With PBE, we obtain for TaNbVN3 [P3m1] (+3.6% biaxial strain in the (0001) plane) a strain along the (0001) plane normal of -1.069 %.
With PBE, we obtain for intermetallic RhPt [R-3m] a volume per atom of 14.8 Å3/atom.